Simulation summary

Compound	System	Functional	Remark	Log10 of the reverse rate constant in s⁻¹ (250 °C)	Log10 of the forward rate per site in s⁻¹, ignoring the reverse reaction (250 °C)
clean W(110) surface	reaction Mo(CO)6 → Mo(CO)5* + CO* at a full inhibitor layer of benzotriazole (bound by benzotriazole → C6H5N3*; 2.0 per nm²), supercell area 1.48 nm², p_gas = 10 Pa	transition-state theory on optB88-vdW//r²SCAN+rVV10	not checked against measurements; from a constrained structure, not a true saddle; with estimated vibrations	4.7	4.1